Al4W2La (I4/mmm) | DFT-HSE06 (remark: without LO-TO splitting) | top zone-centre optical mode: 372 cm-1
Mg2SeTe (I-42d), +1.2% biaxial strain in the (001) plane | DFT-r2SCAN | lowest zone-center optical phonon frequency (negative if imaginary): 69.56 cm-1 | mean high-frequency relative permittivity: 4.668 | static refractive index n(0) averaged over directions: 2.160 | birefringence Δn (ne − no): -0.005